DFT results

formula, method, minimum Co-Co distance [Å], nearest-neighbor Co-Si distance (shortest) [Å], minimum Si-Si distance [Å]
the Σ3 (111) twin boundary in B20 CoSi, r²SCAN, 2.59, 2.22, 2.55